Within DFT-r2SCAN, Zn9Ni2Sc3 in Immm is found to have an interband ε_2 at 3 eV of 9.5 and an interband ε_2 at 5 eV of 9.1.
Within DFT-r2SCAN, LaPd4Ge in Cmmm is found to have an interband ε_2 at 3 eV of 11 and an interband ε_2 at 5 eV of 6.6.
Within DFT-r2SCAN, TmH2 in Fm-3m is found to have an interband ε_2 at 0.5 eV of 0.00, an interband ε_2 at 0.75 eV of 0.00, an interband ε_2 at 1 eV of 0.00, an interband ε_2 at 1.25 eV of 0.00, an interband ε_2 at 1.5 eV of 0.00 and an interband ε_2 at 2 eV of 0.00.
YPtP in P63/mmc was studied in DFT-r2SCAN, where its interband ε_2 at 0.5 eV equals 16, its interband ε_2 at 0.75 eV equals 31, its interband ε_2 at 1 eV equals 24, its interband ε_2 at 1.25 eV equals 20, its interband ε_2 at 1.5 eV equals 14 and its interband ε_2 at 2 eV equals 8.5.